LDA run on C3MnN3Rb (space group Fm-3m) finished: total magnetic moment per atom = 0.1 μ_B/atom
PBE+U run on Cs2RbFe2F7 (space group I4/mmm) finished: total magnetic moment per atom = 0.0 μ_B/atom
MS-B86bl run on intermetallic Mn3Fe3PdNi (space group Cmcm) finished: total magnetic moment per atom = 2.1 μ_B/atom
rVV10 run on CmPt2 (space group Fd-3m), +1% axial strain in the [111] direction finished: total magnetic moment per atom = 2.3 μ_B/atom
LDA run on Sr2MnWO6 (space group P21/c), +2.4% biaxial strain in the (100) plane (remark: not the ground state) finished: total magnetic moment per atom = 0.5 μ_B/atom
HSE06 run on K2BaIrO4 (space group I-4m2), +2% biaxial strain in the (001) plane finished: total magnetic moment per atom = 0.0 μ_B/atom
GGA-PBEsol run on intermetallic Mo3Pt3Co2 (space group Pmm2), [001]–[100] shear strain: +1.5% finished: total magnetic moment per atom = 0.4 μ_B/atom
r²SCAN run on Mn5Au (space group Cmmm) finished: total magnetic moment per atom = 0.0 μ_B/atom
r²SCAN run on AsNpTe (space group P4/nmm) finished: total magnetic moment per atom = 1.2 μ_B/atom
rVV10 run on ReS3Se3V2 (space group Cm), fixed Mo2ReS3Se3 cell finished: total magnetic moment per atom = 0.1 μ_B/atom
GGA-PBEsol run on intermetallic CoAuIn (space group Imma) finished: total magnetic moment per atom = 0.3 μ_B/atom
GGA-PBEsol run on Ni2Co7 (space group Immm), on the lattice of Ni2Cu7 finished: total magnetic moment per atom = 1.4 μ_B/atom
GGA-PBEsol run on intermetallic MoCo7 (space group Pmmm), fixed FeCo7 cell finished: total magnetic moment per atom = 1.0 μ_B/atom
HSE06 run on intermetallic Pd3Ni13 (space group P-6m2), external pressure of 2.5 GPa finished: total magnetic moment per atom = 0.8 μ_B/atom
mBEEF run on intermetallic Fe3Pt2 (space group P-3m1) finished: total magnetic moment per atom = 2.1 μ_B/atom
HSE06 run on potassium manganese bismuth chloride (KMnBiCl6) (space group P312) finished: total magnetic moment per atom = 0.6 μ_B/atom